Calculated properties

At the DFT-LDA level, CaAu2GaGe (space group I4mm, No. 107) shows a volume of 20 Å³ per atom. According to MACE-MPA-0 (machine-learned potential), Ga2Al3P5 (space group R3m, No. 160) (at 4 GPa) has a volume of 20 Å³ per atom.